DFT results

formula & theory & Ramsey time T2* [µs] & Hahn-echo time T2 [ms] \\
\hline
charge-neutral OV centre in 3C-SiC with 1.13% carbon-13 and 0.5% silicon-29 at an applied strain of (−1, −1, 0)% & r2SCAN hyperfine tensors in a cluster-correlation expansion & 3.24 & 2.74 \\